First-principles data

r2SCAN+rVV10 gives TlHg5Cl11 [C2/m] a phonon cutoff frequency of 358 1/cm, a frequency of the highest longitudinal optical (LO) mode at the Γ point of 358 1/cm, an average phonon frequency of 126 1/cm, a Debye temperature from the mean lattice vibrational frequency of 242 K, a width of the widest forbidden frequency range between phonon bands of 102 1/cm and a zero-point vibrational energy (ZPVE) of 23.5 meV/atom.
r2SCAN gives Tl2P2S6 [Immm, orthorhombic] a phonon cutoff frequency of 669 1/cm, a frequency of the highest longitudinal optical (LO) mode at the Γ point of 669 1/cm, an average phonon frequency of 221 1/cm, a Debye temperature from the mean lattice vibrational frequency of 424 K, a width of the widest forbidden frequency range between phonon bands of 100 1/cm and a zero-point vibrational energy (ZPVE) of 41.1 meV/atom.
r2SCAN+rVV10 predicts that KZnAs [P63/mmc, hexagonal] has a phonon cutoff frequency of 272 1/cm, a frequency of the highest longitudinal optical (LO) mode at the Γ point of 272 1/cm, an average phonon frequency of 138 1/cm, a Debye temperature from the mean lattice vibrational frequency of 264 K, a width of the widest forbidden frequency range between phonon bands of 11 1/cm and a zero-point vibrational energy (ZPVE) of 25.6 meV/atom.
r2SCAN+rVV10 gives K3AuSe2 [R-3c, rhombohedral] a phonon cutoff frequency of 252 1/cm, a frequency of the highest longitudinal optical (LO) mode at the Γ point of 252 1/cm, an average phonon frequency of 109 1/cm, a Debye temperature from the mean lattice vibrational frequency of 208 K, a width of the widest forbidden frequency range between phonon bands of 37 1/cm and a zero-point vibrational energy (ZPVE) of 20.2 meV/atom.